Task: estimate the PET-OMat-S (machine-learned potential) result for Y2PdAl (space group Amm2).
Answer: K0 65 GPa

Q: What does DFT (PBEsol) give for Sc2NiRuGa2 (space group Pmma) (1 + 1 superlattice)?
A: The K0 is 140 GPa.

Task: estimate the PET-OMat-S (machine-learned potential) result for HfTiNi3CuGa2 (space group P3m1) (1 + 1 superlattice).
Answer: K0 147 GPa

Q: What does BEEF-vdW give for hexagonal NbB2?
A: The K0 is 288 GPa.

Q: What does PET-MAD-S 1.6 (machine-learned potential) give for Al2NbVO8 (space group F-43m) (1 + 1 superlattice)?
A: The K0 is 193 GPa.

Q: What does PET-OMat-S (machine-learned potential) give for PtNiGe (space group P4/nmm)?
A: The K0 is 183 GPa.

Task: estimate the PET-OMat-S (machine-learned potential) result for Zr4Co4NiPd (space group Pmmm) (1 + 1 superlattice).
Answer: K0 153 GPa

Q: What does DFT (PBEsol) give for ordered In0.5Ga0.5As (space group P3m1) (3 + 3 superlattice)?
A: The K0 is 60 GPa.

Task: estimate the PET-MAD-S 1.6 (machine-learned potential) result for VPdPt (space group Pmmm) (1 + 1 superlattice).
Answer: K0 204 GPa

Q: What does hybrid DFT (HSE06) give for Ti2CrWMn2 (space group P4mm) (1 + 1 superlattice)?
A: The K0 is 230 GPa.

Q: What does MACE-MPA-0 (machine-learned potential) give for Pt2Pd2Fe3Co3 (space group Pmn21) (2 + 2 superlattice)?
A: The K0 is 173 GPa.

Q: What does MACE-MPA-0 (machine-learned potential) give for Hf2Sc2IrNi2Zn (space group R3m) (4 + 4 superlattice)?
A: The K0 is 118 GPa.

Task: estimate the PET-OMat-S (machine-learned potential) result for Na2RhSbSe4 (space group P21/m) (2 + 2 superlattice).
Answer: K0 38 GPa

Q: What does hybrid DFT (HSE06) give for Ca3MgN (space group Pm-3m)?
A: The K0 is 45 GPa.

Task: estimate the DFT (PBEsol) result for V3Mo3Sn2 (space group R32) (1 + 1 superlattice).
Answer: K0 209 GPa

Q: What does PET-MAD-S 1.6 (machine-learned potential) give for MgAgHf2Zr2Pd2 (space group P4mm) (1 + 1 superlattice)?
A: The K0 is 87 GPa.

Task: estimate the PET-OMat-S (machine-learned potential) result for Na2SrSeS (space group P3m1) (1 + 1 superlattice).
Answer: K0 33 GPa

Task: estimate the MACE-MPA-0 (machine-learned potential) result for Na2TiCrSe4 (space group P2/m).
Answer: K0 44 GPa

Task: estimate the PET-MAD-S 1.6 (machine-learned potential) result for Pd2Te (space group P63/mmc).
Answer: K0 112 GPa

Q: What does DFT (PBEsol) give for Mn2CoRhZn4 (space group P4/mmm) (1 + 1 superlattice)?
A: The K0 is 147 GPa.

Task: estimate the PET-OMat-S (machine-learned potential) result for SrNiAu2 (space group R3m).
Answer: K0 56 GPa

Task: estimate the SevenNet-l3i5 (machine-learned potential) result for HfTiIr2 (space group P4/mmm) (1 + 1 superlattice).
Answer: K0 210 GPa

Task: estimate the PET-OMat-S (machine-learned potential) result for Ag2AlInSe4 (space group P21) (2 + 2 superlattice).
Answer: K0 41 GPa

Q: What does PET-OMat-S (machine-learned potential) give for Sr2MnZnO2Se2 (space group P3m1)?
A: The K0 is 54 GPa.

Task: estimate the PET-MAD-S 1.6 (machine-learned potential) result for PtAuIn3 (space group P2/m) (1 + 1 superlattice).
Answer: K0 76 GPa

Q: What does PET-OMat-S (machine-learned potential) give for Ru2CuAl2 (space group I4mm)?
A: The K0 is 176 GPa.

Task: estimate the MACE-MPA-0 (machine-learned potential) result for HfFeIr2Co2Al2 (space group P-4m2).
Answer: K0 209 GPa

Task: estimate the PET-OMat-S+D3(BJ) (machine-learned potential) result for BiSeCl (space group P63mc).
Answer: K0 26 GPa

Task: estimate the DFT (r2SCAN) result for MgAs2 (space group I4122).
Answer: K0 43 GPa

Q: What does MACE-MPA-0 (machine-learned potential) give for Ca2VO3 (space group P-3m1) (remark: not the ground state)?
A: The K0 is 124 GPa.

Q: What does SevenNet-0 (machine-learned potential) give for Ca2PN3 (space group Cmc21)?
A: The K0 is 118 GPa.

Task: estimate the MACE-MPA-0 (machine-learned potential) result for FeCo2Ni2 (space group P4/m) (1 + 1 superlattice).
Answer: K0 195 GPa